DFT results

Within DFT (PBEsol), the band of the rock of CH3 bonded to N (the 3rd highest in wavenumber of 3 such; 2 modes per cell) at the reacting site after the step O-H* + SiMe2(NMe2)2 → O-SiMe2(NMe2)* + HNMe2 on hydroxylated m-HfO₂(-111) surface (OH coverage: 2.3 nm⁻² terminal, 2.3 nm⁻² bridging) (1.3 nm² cell) (remark: not checked against measurements; the product may have lower forms) is found to have an infrared intensity (per cell, field normal to the surface) of 1.5 km/mol.
Within r2SCAN+rVV10, the band of the twist of NH2 bonded to Hf and Si (mixed with the wag of NH2 bonded to Hf and Si; the lower in wavenumber of 2 such; one mode per cell) at the reacting site after the step N-H* + HfCl4 → N-HfCl3* + HCl on α-cristobalite SiO₂(101) surface with 4.9 NH₂/nm² (1.6 nm² cell) (remark: not checked against measurements; one of several forms of this termination; the product may have lower forms) is found to have an infrared intensity (per cell, field normal to the surface) of 48 km/mol.
Within DFT (PBEsol), the band of the Si-H stretch of SiH bonded to Ge and two Si (one mode per cell) at the reacting site before the step Si2H6(g) → Si2H5* + H* (at two bonded surface atoms (bare Ge and bare Ge)) on otherwise hydrogen-terminated Si(110) surface (1.3 nm² cell) (remark: not checked against measurements; rough, from few k-points) is found to have an infrared intensity (per cell, summed over both in-plane directions) of 60 km/mol.
The band of the antisymmetric N-H stretch of weakly hydrogen-bonded NH2 bonded to Hf and Si (one mode per cell) at the reacting site before the step N-HfCl3* + NH3 → N-HfCl2(NH2)* + HCl (earlier: HfCl4 binds at N-H and loses Cl as HCl) on β-Si₃N₄(0001) with 6.0 NH₂/nm² and 6.0 NH/nm² (1.5 nm² cell) was studied in DFT (PBEsol) (remark: not checked against measurements; rough, from few k-points), where its infrared intensity (per cell, summed over both in-plane directions) equals 140 km/mol.
Within DFT (PBEsol), the band of the O-H stretch of hydrogen-bonded OH bonded to two Al (the 2nd highest in wavenumber of 4 such; 3 modes per cell) at the reacting site before the step O-H* + O-MoF5* → (O)2MoF4* + HF (earlier: MoF6 binds at O-H and loses F as HF) on hydroxylated α-Al₂O₃(0001) with a bridging OH density of 15.3 nm⁻² (1.4 nm² cell) (remark: not checked against measurements; rough, from few k-points) is found to have an infrared intensity (per cell, summed over both in-plane directions) of 160 km/mol.
The band of the bend of OH bonded to two Ga (the 6th highest in wavenumber of 6 such; 2 modes per cell) on hydroxylated β-Ga₂O₃(010) slab carrying 5.8 bridging and 5.8 terminal OH groups per square nanometer (1.4 nm² cell) was studied in DFT (PBEsol) (remark: not checked against measurements), where its infrared intensity (per cell, field normal to the surface) equals 12 km/mol.
The band of the antisymmetric N-C stretch of CH3 bonded to N (mixed with the skeletal bend at Ge bonded to three Ge and N; rock of CH3 bonded to N; one mode per cell) at the reacting site after the step Ge-H* + SiMe3(NMe2) → Ge-NMe2* + SiHMe3 on Ge(100)-(2×1) with the dangling bond of each dimer atom saturated by H (1.3 nm² cell) was studied in DFT (PBEsol) (remark: not checked against measurements; the product may have lower forms; rough, from few k-points), where its infrared intensity (per cell, summed over both in-plane directions) equals 190 km/mol.
The band of the torsion of NH2 bonded to Al (mixed with the rock of NH2 bonded to Al; wag of NH2 bonded to Al; one mode per cell) on AlN(10-10), with one NH2 on each top Al and one H on each top N (0.9 nm² cell) was studied in r2SCAN+rVV10 (remark: not checked against measurements), where its infrared intensity (per cell, field normal to the surface) equals 9.3 km/mol.
The band of the in-plane vibration of H bonded to three Mo (mixed with the up-and-down vibration of H bonded to three Mo; 4 modes per cell) at the reacting site after the step H2 → H* + H* (H2 dissociates at a bond to H) on bare Mo(110) (1.1 nm² cell) was studied in rev-vdW-DF2 (remark: not checked against measurements; the product may have lower forms), where its infrared intensity (per cell, field normal to the surface) equals 1.5 km/mol.
Within DFT (PBEsol), the band of the Hf-Si stretch of Si bonded to three Ge and Hf (mixed with the motion of the slab's own bonds; Hf-Cl stretch of Cl bonded to Hf; one mode per cell) at the reacting site after the step Si-H* + HfCl4 → Si-HfCl3* + HCl on Si0.5Ge0.5(100)-(2×1), with one H on each dimer atom (1.2 nm² cell) (remark: not checked against measurements; one random arrangement of the alloy; the product may have lower forms; less sure, as it couples to atoms that were held) is found to have an infrared intensity (per cell, field normal to the surface) of 14 km/mol.
The band of the O-H stretch of weakly hydrogen-bonded OH bonded to Hf and three Mg (2 modes per cell) at the reacting site after the step O-H* + HfCl4 → O-HfCl3* + HCl on hydroxylated MgO(111), with 13.1 bridging OH per nm² (0.9 nm² cell) was studied in r2SCAN+rVV10 (remark: not checked against measurements; the product may have lower forms), where its infrared intensity (per cell, field normal to the surface) equals 3.6 km/mol.
The band of the symmetric Ru-C stretch of CH3 bonded to three Ru (mixed with the skeletal bend at Ru bonded to C and 9 Ru; one mode per cell) at the reacting site before the step Me* + H* → CH4 (earlier: CH4 dissociates at a bond to H) on clean Ru(0001) surface (1.0 nm² cell) was studied in rev-vdW-DF2 (remark: not checked against measurements), where its infrared intensity (per cell, field normal to the surface) equals 0.2 km/mol.
The band of the rock of SiH3 bonded to C (mixed with the motion of the slab's own bonds; the higher in wavenumber of 2 such; one mode per cell) at the reacting site after the step SiH4(g) → SiH3* + H* (at two bonded surface atoms (bare Si and bare C)) on otherwise hydrogen-covered (11-20) face of 4H-SiC (1.1 nm² cell) was studied in DFT (PBEsol) (remark: not checked against measurements; the product may have lower forms), where its infrared intensity (per cell, field normal to the surface) equals 0.0 km/mol.
Within rev-vdW-DF2, the band of the symmetric Mo-O stretch of O bonded to Mo (one mode per cell) at the reacting site after the step C-H* + MoO2Cl2 → C-MoO2Cl* + HCl on (111)-oriented diamond with hydrogen termination (one H per topmost C) (0.9 nm² cell) (remark: not checked against measurements; the product may have lower forms) is found to have an infrared intensity (per cell, field normal to the surface) of 15 km/mol.
Within DFT (PBEsol), the band of the wag of H bonded to two Ga (mixed with the bend of GaH bonded to three N; one mode per cell) at the reacting site after the step H2(g) → H* + H* (at an adatom and the nearest rest atom (bare Ga and bare Ga)) on clean GaN(0001)-2×2 with Ga adatoms (1.0 nm² cell) (remark: not checked against measurements; the product may have lower forms; less sure, as it couples to atoms that were held; rough, from few k-points) is found to have an infrared intensity (per cell, summed over both in-plane directions) of 31 km/mol.